At the DFT-PBEsol level, Ba-substituted rocksalt MgO (4 Ba_Mg per 16-f.u. cell) (single SQS realization, relaxed to zero stress then held at constant strain, P1 symmetry, a ≤ b ≤ c in the pseudocubic frame, monodomain state at 0 K) (remark: not checked against measurements; the rock-salt cell is probably only metastable; the rock-salt cell is partly reconstructed; r2SCAN+rVV10 misses the rise in permittivity seen in real (Be,Mg)O films) shows a permittivity between fields of ±1 MV/cm (along a) of 17.1, a polarization induced by 1 MV/cm (along a, in the stiffer sense) of 1.40 μC/cm², an energy density stored at 1 MV/cm (along a, in the stiffer sense) of 0.70 J/cm³, a polarization induced by 1 MV/cm (along a, in the softer sense) of 1.44 μC/cm² and an energy density stored at 1 MV/cm (along a, in the softer sense) of 0.72 J/cm³.